Simulation summary

Pt2GeSi (space group Pmn21) was studied in DFT (PBE), where its density of states within about 0.2 eV of the Fermi level equals 0.241 states/eV per atom.